SiO₂/Si(001) stack (structure 2), Si atom (bonded to 4 Si at 2.33 to 2.48 Å; 2.6 Å from the defect's centre; 3.6 Å into the Si from the interface) at interstitial H (charge -1; 2.5 Å into the Si from the interface) in a stack
functional: PBEsol ΔSCF on HSE06 geometries
remark: atoms' shifts narrowly missed their lab check; one small model of the interface; the frozen core made Si's shifts 12% too large in test molecules
Si 2p binding energy shift with respect to the same atom without the defect: -0.70 eV
Si 2p ΔBE, initial-state part (with defect minus without, same atom): -0.67 eV
core-hole screening contribution to the Si 2p shift with respect to the same atom in the absence of the defect: -0.03 eV